DFT (PBEsol) gives ScCu2Al (Fm-3m) an average volume per atom of 14.4 Å3/atom.
r2SCAN meta-GGA predicts that Hf2MnAu (P4/mmm) has a formation energy per atom of -0.29 eV/atom.